{"compound": "Y2ScNbO7", "space_group": "Cm, No. 8", "system": "-2.4% (010) biaxial strain", "method": "PET-OMAD-S (machine-learned potential)", "E_strained − E_unstrained [meV atom⁻¹]": 9.285, "average in-plane stress (σ_xx + σ_yy)/2 (tensile > 0) [GPa]": -4.019}